Computed values

HSE06+SOC gives n-type conduction in LaAs2P3 (#11) a maximum PF/τ at 300 K of 5.7 ×10¹⁰ W/(m K² s), a maximum PF/τ at 600 K of 14 ×10¹⁰ W/(m K² s) and a maximum PF/τ at 900 K of 26 ×10¹⁰ W/(m K² s).

r2SCAN+SOC predicts that electrons in Mg2CdZnO4 (I-42m) has a maximum PF/τ at 300 K of 2.2 ×10¹⁰ W/(m K² s), a maximum PF/τ at 600 K of 6.0 ×10¹⁰ W/(m K² s) and a maximum PF/τ at 900 K of 11 ×10¹⁰ W/(m K² s).